Computed values

According to GGA-PBEsol, monoclinic InAl$_6$(100) surface (#12) (9.4 Å film) has an average nearest-neighbor distance ⟨d$_{NN}$⟩ of 2.810 Å, a separation of the film's two opposite outermost atomic planes of 9.310 Å and a shortest interatomic contact of 2.765 Å.

At the GGA-PBEsol level, a film with its surfaces parallel to the (110) planes of MnFePdSi (about 8 Å thick, with Co for the outermost Fe) shows an average nearest-neighbor distance ⟨d$_{NN}$⟩ of 2.428 Å, a thickness between the outermost atoms of 6.530 Å and a substituent–host nearest-neighbor distance in the film of 2.306 Å.